DFT results

Task: estimate the optB88-vdW//r2SCAN+rVV10 result for an inhibitor layer of hexanethiol (bound by HexSH → C6H13S* + ½ H2) on pristine Cu(111) (1.48 nm² cell) (remark: r2SCAN+rVV10 missed its lab check on layers' densities and losses).
Answer: saturation coverage (until sites run out or further molecules gain over 1.3 eV less than the first) 6.1 molecules per nm²